With r²SCAN, we obtain for the (100) surface of Li4MgPd6Ag4Si16 (F-43m) a surface energy σ of 1.0 J m⁻².

Calculations on NaZnSb (P4/nmm) with r²SCAN yield a calculated density of 4.80 g/cm^3, a ΔE vs. competing phases of 9 meV atom⁻¹, a cohesive energy of 2.11 eV/atom and a DOS(EF) of 0.08 per eV per atom.

Calculations on Y6UO12 (R-3) with DD-RSH-CAM with spin-orbit coupling yield a calculated DD-RSH-CAM Eg(min. direct) − Eg(fundamental) of 0.04 eV.

With r2SCAN+rVV10, we obtain for Cs2SnTe4 (Pnma) a total magnetic moment per atom of 0.0 μ_B/atom.

With r²SCAN, we obtain for the (111) surface of Hf3SiO8 (P-43m) a surface energy σ of 1.5 J m⁻².

With r2SCAN+U with independent particles and r2SCAN+U's gap, where absorption reaches 1 per μm, we obtain for Sc3VO6 (Ia-3) (gap: own, wavelength: 589, thickness: 50) an optical absorption edge taken at α = 1 μm⁻¹ of 1.82 eV.

With r²SCAN, we obtain for Cd2MoO4(SeO3) (P21) a r2SCAN phonon thermal conductivity in the a direction at room temperature from Boltzmann transport theory of 0.87 W/m-K, a phonon thermal conductivity along b at room temperature from r²SCAN Boltzmann transport calculations of 0.77 W/m-K, a lattice thermal conductivity along the c axis at room temperature (BTE, r2SCAN) of 0.92 W/m-K, a phonon mean free path at which the normalized cumulative κL reaches 0.5 (BTE with r2SCAN, T = 300 K) of 11.6 nm, an average lattice thermal conductivity κL at room temperature without isotope scattering (Boltzmann transport equation, r2SCAN) of 0.86 W/m-K and a four-phonon scattering rate of heat-carrying phonons normalized to their total rate at room temperature (Boltzmann equation, r2SCAN functional) of 27.8 %.

Calculations on Ba2Te3 (I41md) with r²SCAN yield an elastic shear modulus of 13 GPa and a modulus of elasticity of 34 GPa.